- interstitial O defect in the near-interface region of a SiO2/4H-SiC(11-20) stack, 1.1 Å into the 4H-SiC from interface 2, bonded to 2 Si at charge 0, bonded to 2 Si at charge -2: TASK (remark: one site in one model; its rebonding leaves an atom further out short of a bond; not converged with the cell's size; its depth differs with its charge; the same calculation in HSE06 missed its lab check) thermodynamic transition level ε(-1/-2) relative to the 4H-SiC valence band maximum 1.86 eV